DFT results

We ran GGA-PBEsol on CsRbCaClI3 (Imm2, No. 44) (remark: doubtful: the cell and its end members may not have kept one structure) and found that its energy of mixing from Cs2CaClI3 and Rb2CaClI3 in the Immm structure is 0.320 meV/atom.